Calculated properties

hexagonal gallium nitride, Be interstitial defect adjacent to Mn at the Ga position, charge +2, spin 2, about Cs symmetry, nucleus: Ga with 4 N at 1.92 to 1.95 Å, 3.24 Å from the atom with the most spin, mean of 2 alike / DD-PBE0 on HSE06 geometries (remark: the sign means little, as η is near 1) / nuclear quadrupole coupling constant (NQCC) of gallium-69: 6.40 MHz